Compound, Case, Functional, Remark, Result
clean (100) face of silicon with p(2×2)-ordered buckled dimers, "band of the Si-Cl stretch of Cl bonded to Si (mixed with the motion of the slab's own bonds; one mode per cell) at the reacting site after the step HfCl4 → HfCl3* + Cl*, A_cell = 1.2 nm²", r2SCAN+rVV10, the product may have lower forms, mean bond length ⟨r⟩ of the stretching bonds 2.074 Å; longitudinal Cartesian force constant between the bonded atoms 13.7 eV/Å²
"hydroxylated α-cristobalite SiO2(101) (single silanols, 4.9 OH/nm²)", "band of the O-H stretch of weakly hydrogen-bonded OH bonded to Si (one mode per cell) at the reacting site after the step O-H* + SiMe2(NMe2)2 → O-SiMe(NMe2)2* + CH4, A_cell = 1.6 nm²", r2SCAN+rVV10, the product may have lower forms, mean bond length ⟨r⟩ of the stretching bonds 0.966 Å; longitudinal Cartesian force constant between the bonded atoms 48.0 eV/Å²; dHB(H···O) 2.38 Å